DFT results

Within TASK, tetragonal Zr₃GeO₈ (I-42m) (1.5 GPa) is found to have an electron band mass of 1.34 m_e.

Within HISS, C4O2S4 (P21/c) is found to have an electron band mass of 1.74 m_e.

Within LDA, AgPbSeF (P4/nmm) (remark: doubtful) is found to have an electron band mass of 0.31 m_e.

Within mBJ, monoclinic Li₂HgSiS₃Se (Cc) is found to have an electron band mass of 0.26 m_e.